ωB97M-V/C-PCM//B3LYP-D4 predicts that the aqueous cleavage of the Si-F bond of Si(OSiH3)3-F (a cluster model of fluorinated SiO2) by OH⁻ (3 further explicit waters, etchant at 1 mol/L, associative path) (remark: this method missed its lab check; the change with temperature is unreliable; rough, as its top isn't a saddle) has a per-bond log10 TST rate (rate in s⁻¹) for 1 M etchant at T = 80 °C of 4.1.
LC-ωPBE-D3(BJ)/SMD//B3LYP-D4 predicts that the aqueous cleavage of the Ga-O bond of Ga(OH)2(H2O)-OZn(OH)(H2O)2 (a cluster model of an oxide of In, Ga, Zn or Sn, such as IGZO or ITO) by F⁻ (3 further explicit waters, etchant at 1 mol/L, a path on which the metal first binds the new group) (remark: this method missed its lab check; the change with temperature is unreliable; the metal has fewer neighbors than in many solids, so may react far more easily than its film; the metal may hold too few waters; ωB97M-V's barriers on metals are below measured ones; forms with a further bridge, which can be much lower, were left out) has a per-bond log10 TST rate (rate in s⁻¹) for 1 M etchant at T = 80 °C of 5.9.
PBE0-D3(BJ)/SMD//B3LYP-D4 predicts that hydrolysis of the Al–Sb bond in the AlSb cluster model Al(OH)2(H2O)-SbH2 by H2O in aqueous solution (3 further explicit waters, in pure water, hydrolysis) (remark: this method missed its lab check; the change with temperature is unreliable; the metal has fewer neighbors than in many solids, so may react far more easily than its film; the metal may hold too few waters; ωB97M-V's barriers on metals are below measured ones) has a log10(k_Eyring/s⁻¹) per bond at 80 °C in pure water of 8.7 and a log10(k_Eyring/s⁻¹) per bond at 160 °C in pure water of 9.0.
ωB97M-V/C-PCM//B3LYP-D4 gives HF2⁻-mediated Ge–O bond scission in the GeO2 model cluster GeCl(OH)2-OGeH3 in water (3 further explicit waters, etchant at 1 mol/L, associative path) (remark: this method missed its lab check; the change with temperature is unreliable) a per-bond log10 TST rate (rate in s⁻¹) for 1 M etchant at T = 80 °C of 6.6.
PBE0-D3(BJ)/SMD//B3LYP-D4 gives F⁻-mediated hydrolysis of the Si–Ge linkage in the SiGe model compound SiH2(GeH3)-GeH3 under aqueous conditions (3 further explicit waters, etchant at 1 mol/L, direct path with no adduct) (remark: this method missed its lab check; the change with temperature is unreliable; ωB97M-V's barriers for Ge and SiGe are far above those from measured etch rates) a per-bond log10 TST rate (rate in s⁻¹) for 1 M etchant at T = 80 °C of -2.7.
ωB97M-V/C-PCM//B3LYP-D4 predicts that the aqueous cleavage of the Si-Si bond of Si(OSiH3)3-SiH3 (a cluster model of silicon under its native oxide) by water (3 further explicit waters, in pure water, associative path) (remark: this method missed its lab check; the change with temperature is unreliable) has a log10(k_Eyring/s⁻¹) per bond at 80 °C in pure water of -6.7 and a log10(k_Eyring/s⁻¹) per bond at 160 °C in pure water of -4.7.
PBE0-D3(BJ)/SMD//B3LYP-D4 gives the aqueous oxidation of the Ge-Si bond of Ge(GeH3)(SiH3)(OH)-SiH3 (a cluster model of SiGe) by H2O2 (3 further explicit waters, etchant at 1 mol/L, multistep oxidation) (remark: this method missed its lab check; the change with temperature is unreliable; ωB97M-V's barriers for Ge and SiGe are far above those from measured etch rates) a per-bond log10 TST rate (rate in s⁻¹) for 1 M etchant at T = 80 °C of -0.5.
ωB97M-V/C-PCM//B3LYP-D4 gives the aqueous cleavage of the Si-O bond of Si(OSi(OH)3)F2-OSi(OH)3 (a cluster model of SiO2) by F⁻ (3 further explicit waters, etchant at 1 mol/L, associative path) (remark: this method missed its lab check; the change with temperature is unreliable) a per-bond log10 TST rate (rate in s⁻¹) for 1 M etchant at T = 80 °C of 4.3.
PBE0-D3(BJ)/SMD//B3LYP-D4 predicts that the aqueous oxidation of the Si-H bond of Si(SiH3)(NH2)(OH)-H (a cluster model of silicon with nitrogen) by HO2⁻ (3 further explicit waters, etchant at 1 mol/L, multistep oxidation) (remark: this method missed its lab check; the change with temperature is unreliable; probably overstates the barrier, as another protonated group would leave first) has a per-bond log10 TST rate (rate in s⁻¹) for 1 M etchant at T = 80 °C of 6.1.
ωB97M-V/C-PCM//B3LYP-D4 predicts that the oxidation of the Ge–Sn bond in the GeSn cluster model GeH3-SnH3 by H2O2 in aqueous solution (3 further explicit waters, etchant at 1 mol/L, one-step oxidation) (remark: this method missed its lab check; the change with temperature is unreliable) has a per-bond log10 TST rate (rate in s⁻¹) for 1 M etchant at T = 80 °C of -12.1.
LC-ωPBE-D3(BJ)/SMD//B3LYP-D4 gives the aqueous oxidation of the Si-Si bond of SiH(OSiH3)(SiH3)-SiH3 (a cluster model of silicon's native oxide) by H2O2 (3 further explicit waters, etchant at 1 mol/L, multistep oxidation) (remark: this method missed its lab check; the change with temperature is unreliable) a per-bond log10 TST rate (rate in s⁻¹) for 1 M etchant at T = 80 °C of -4.2.
ωB97M-V/C-PCM//B3LYP-D4 predicts that NH3-facilitated water attack on cluster-modeled SiGe (Ge(SiH3)(OH)2-SiH3) with Ge-Si bond rupture in an aqueous medium (3 further explicit waters, etchant at 1 mol/L, associative path) (remark: this method missed its lab check; the change with temperature is unreliable; ωB97M-V's barriers for Ge and SiGe are far above those from measured etch rates) has a per-bond log10 TST rate (rate in s⁻¹) for 1 M etchant at T = 80 °C of -5.2.
r2SCAN-D4/SMD//B3LYP-D4 predicts that acid hydrolysis of the Si–O bond in the SiO2 cluster model Si(OH)2F-OSiH3 by aqueous H3O⁺ (1 further explicit water, etchant at 1 mol/L, associative path) (remark: this method missed its lab check; the change with temperature is unreliable; a structure keeps a stray imaginary mode; with so few waters the separated reactants lie too high, so the etchant seems too reactive) has a per-bond log10 TST rate (rate in s⁻¹) for 1 M etchant at T = 80 °C of -0.7 and a per-bond log10 TST rate (rate in s⁻¹) for 1 M etchant at T = 160 °C of 0.4.
PBE0-D3(BJ)/SMD//B3LYP-D4 gives the aqueous cleavage of the Si-O bond of Si(OH)3-OZr(OH)3 (a cluster model of a silicate of Zr) by HF (3 further explicit waters, etchant at 1 mol/L, associative path) (remark: this method missed its lab check; the change with temperature is unreliable; the metal has fewer neighbors than in many solids, so may react far more easily than its film; the metal may hold too few waters; forms with a further bridge, which can be much lower, were left out) a per-bond log10 TST rate (rate in s⁻¹) for 1 M etchant at T = 80 °C of 2.3.
LC-ωPBE-D3(BJ)/SMD//B3LYP-D4 gives the reaction of H2O2 with Si(OH)2F–OSiH3 (model compound for SiO2) in water that cleaves the Si–O linkage but not the reagent's O–O bond (3 further explicit waters, etchant at 1 mol/L, associative path) (remark: this method missed its lab check; the change with temperature is unreliable) a per-bond log10 TST rate (rate in s⁻¹) for 1 M etchant at T = 80 °C of -1.1.
PBE0-D3(BJ)/SMD//B3LYP-D4 gives Si(SiH3)2(OH)-SiH3 + HF + H3O⁺ (aqueous Si–Si cleavage, Si cluster model) (3 further explicit waters, etchant at 1 mol/L, its parts already together, associative path) (remark: this method missed its lab check; the change with temperature is unreliable) a log10 of the per-bond transition state theory rate in s⁻¹ at 80 °C with 1 M preformed etchant complex of -7.3.
LC-ωPBE-D3(BJ)/SMD//B3LYP-D4 gives Al-O bond breaking by F⁻(aq) in Al2O3 modeled as an AlF2(H2O)-OAl(OH)2(H2O) cluster (3 further explicit waters, etchant at 1 mol/L, a path on which the metal first binds the new group) (remark: this method missed its lab check; the change with temperature is unreliable; the metal has fewer neighbors than in many solids, so may react far more easily than its film; the metal may hold too few waters; ωB97M-V's barriers on metals are below measured ones; forms with a further bridge, which can be much lower, were left out) a per-bond log10 TST rate (rate in s⁻¹) for 1 M etchant at T = 80 °C of 6.9.
ωB97M-V/C-PCM//B3LYP-D4 predicts that OH⁻-mediated Ti–O bond scission in the TiO2 model cluster Ti(OH)2F-OTi(OH)3 in water (3 further explicit waters, etchant at 1 mol/L, hydrolysis) (remark: this method missed its lab check; the change with temperature is unreliable; the metal has fewer neighbors than in many solids, so may react far more easily than its film; the metal may hold too few waters; ωB97M-V's barriers on metals are below measured ones; forms with a further bridge, which can be much lower, were left out) has a per-bond log10 TST rate (rate in s⁻¹) for 1 M etchant at T = 80 °C of 6.8.
r2SCAN-D4/SMD//B3LYP-D4 predicts that H3PO4 attack on an In(OH)2(H2O)-NHIn(OH)2(H2O) cluster representing InN with In–N bond rupture in aqueous medium (3 further explicit waters, etchant at 1 mol/L, a path on which the metal first binds the new group) (remark: this method missed its lab check; the change with temperature is unreliable; the metal has fewer neighbors than in many solids, so may react far more easily than its film; the metal may hold too few waters; ωB97M-V's barriers on metals are below measured ones; forms with a further bridge, which can be much lower, were left out) has a per-bond log10 TST rate (rate in s⁻¹) for 1 M etchant at T = 80 °C of 1.6 and a per-bond log10 TST rate (rate in s⁻¹) for 1 M etchant at T = 160 °C of 3.6.
ωB97M-V/C-PCM//B3LYP-D4 predicts that the aqueous cleavage of the Si-N bond of SiF-NH at a corner of the cage Si4(NH)6, whose other corners bear H (a cluster model of silicon nitride) by HF (3 further explicit waters, etchant at 1 mol/L, associative path) (remark: this method missed its lab check; the change with temperature is unreliable; ωB97M-V's Si-N barriers are far below those from measured etch rates) has a per-bond log10 TST rate (rate in s⁻¹) for 1 M etchant at T = 80 °C of 5.5.
ωB97M-V/C-PCM//B3LYP-D4 gives the aqueous cleavage of the Ge-Ge bond of GeH2(GeH3)-GeH3 (a cluster model of germanium) by water (helped by ethylenediamine) (3 further explicit waters, etchant at 1 mol/L, direct path with no adduct) (remark: this method missed its lab check; the change with temperature is unreliable; ωB97M-V's barriers for Ge and SiGe are far above those from measured etch rates) a per-bond log10 TST rate (rate in s⁻¹) for 1 M etchant at T = 80 °C of -8.1.
DLPNO-CCSD(T)/CBS//B3LYP-D4 plus ωB97M-V/SMD solvation gives the aqueous cleavage of the Si-Ge bond of SiH2(GeH3)-GeH3 (a cluster model of SiGe) by HF (3 further explicit waters, etchant at 1 mol/L, associative path) (remark: this method missed its lab check; the change with temperature is unreliable; ωB97M-V's barriers for Ge and SiGe are far above those from measured etch rates) a per-bond log10 TST rate (rate in s⁻¹) for 1 M etchant at T = 80 °C of -3.8.
PBE0-D3(BJ)/SMD//B3LYP-D4 gives the In–O bond-breaking reaction with two HF in aqueous etching of In2O3, modeled by the In(OH)2(H2O)-OIn(OH)2(H2O) cluster (3 further explicit waters, etchant at 1 mol/L, its parts already together, a path on which the metal first binds the new group) (remark: this method missed its lab check; the change with temperature is unreliable; the metal has fewer neighbors than in many solids, so may react far more easily than its film; the metal may hold too few waters; ωB97M-V's barriers on metals are below measured ones; forms with a further bridge, which can be much lower, were left out) a log10 of the per-bond transition state theory rate in s⁻¹ at 80 °C with 1 M preformed etchant complex of 7.9.
LC-ωPBE-D3(BJ)/SMD//B3LYP-D4 predicts that the aqueous cleavage of the Sb-O bond of Sb(OH)2-OSb(OH)2 (a cluster model of the native oxide of a III-V compound of Sb) by HCl (3 further explicit waters, etchant at 1 mol/L, its parts already together, associative path) (remark: this method missed its lab check; the change with temperature is unreliable) has a log10 of the per-bond transition state theory rate in s⁻¹ at 80 °C with 1 M preformed etchant complex of 8.9.
ωB97M-V/C-PCM//B3LYP-D4 gives acid hydrolysis of the Al–N bond in the AlN cluster model Al(OH)2(H2O)-NHAl(OH)2(H2O) by aqueous H3O⁺ (3 further explicit waters, etchant at 1 mol/L, hydrolysis) (remark: this method missed its lab check; the change with temperature is unreliable; the metal has fewer neighbors than in many solids, so may react far more easily than its film; the metal may hold too few waters; ωB97M-V's barriers on metals are below measured ones; forms with a further bridge, which can be much lower, were left out) a per-bond log10 TST rate (rate in s⁻¹) for 1 M etchant at T = 80 °C of 5.2 and a per-bond log10 TST rate (rate in s⁻¹) for 1 M etchant at T = 160 °C of 6.7.
LC-ωPBE-D3(BJ)/SMD//B3LYP-D4 gives the reaction in water in which HO2⁻ retains its O–O bond while cleaving the Ge–Si bond of a Ge(SiH3)(OH)2-SiH3 cluster used to model SiGe (3 further explicit waters, etchant at 1 mol/L, associative path) (remark: this method missed its lab check; the change with temperature is unreliable; ωB97M-V's barriers for Ge and SiGe are far above those from measured etch rates) a per-bond log10 TST rate (rate in s⁻¹) for 1 M etchant at T = 80 °C of -3.5.
LC-ωPBE-D3(BJ)/SMD//B3LYP-D4 predicts that the aqueous cleavage of the Si-Cl bond of Si(OSiH3)2(OH)-Cl (a cluster model of SiO2 with leftover Cl) by F⁻ (3 further explicit waters, etchant at 1 mol/L, associative path) (remark: this method missed its lab check; the change with temperature is unreliable) has a per-bond log10 TST rate (rate in s⁻¹) for 1 M etchant at T = 80 °C of 5.8.
PBE0-D3(BJ)/SMD//B3LYP-D4 predicts that the aqueous reaction in which water, with the aid of HF, breaks the Si-Br bond on post-halogen-etch silicon (modeled as the cluster Si(SiH3)3-Br) (3 further explicit waters, etchant at 1 mol/L, associative path) (remark: this method missed its lab check; the change with temperature is unreliable; rough, as its top isn't a saddle) has a per-bond log10 TST rate (rate in s⁻¹) for 1 M etchant at T = 80 °C of 5.1.
LC-ωPBE-D3(BJ)/SMD//B3LYP-D4 predicts that the aqueous Si(OSiH3)2(NH2)-OSiH3 + HF reaction (Si–O cleavage, silicon oxynitride cluster model) (3 further explicit waters, etchant at 1 mol/L, associative path) (remark: this method missed its lab check; the change with temperature is unreliable; probably overstates the barrier, as another protonated group would leave first) has a per-bond log10 TST rate (rate in s⁻¹) for 1 M etchant at T = 80 °C of 6.3.
LC-ωPBE-D3(BJ)/SMD//B3LYP-D4 predicts that the aqueous cleavage of the Zn-O bond of Zn(OH)(H2O)2-OZn(OH)(H2O)2 (a cluster model of an oxide of In, Ga, Zn or Sn, such as IGZO or ITO) by HBr (3 further explicit waters, etchant at 1 mol/L, its parts already together, a path on which the metal first binds the new group) (remark: this method missed its lab check; the change with temperature is unreliable; the metal has fewer neighbors than in many solids, so may react far more easily than its film; the metal may hold too few waters; ωB97M-V's barriers on metals are below measured ones; forms with a further bridge, which can be much lower, were left out) has a log10 of the per-bond transition state theory rate in s⁻¹ at 80 °C with 1 M preformed etchant complex of 6.9.
LC-ωPBE-D3(BJ)/SMD//B3LYP-D4 gives the aqueous cleavage of the Si-N bond of SiF3-N(SiH3)2 (a cluster model of silicon nitride) by HF2⁻ with NH4⁺ (3 further explicit waters, etchant at 1 mol/L, its parts already together, associative path) (remark: this method missed its lab check; the change with temperature is unreliable; rough, as its top isn't a saddle; ωB97M-V's Si-N barriers are far below those from measured etch rates) a log10 of the per-bond transition state theory rate in s⁻¹ at 80 °C with 1 M preformed etchant complex of 6.5.
ωB97M-V/C-PCM//B3LYP-D4 predicts that the oxidation by aqueous H2SO5 of the Si–Si bond in silicon modeled as a Si(SiH3)F2–SiH3 cluster (3 further explicit waters, etchant at 1 mol/L, its parts already together, multistep oxidation) (remark: this method missed its lab check; the change with temperature is unreliable) has a log10 of the per-bond transition state theory rate in s⁻¹ at 80 °C with 1 M preformed etchant complex of -2.9 and a log10 of the per-bond transition state theory rate in s⁻¹ at 130 °C with 1 M preformed etchant complex of -2.2.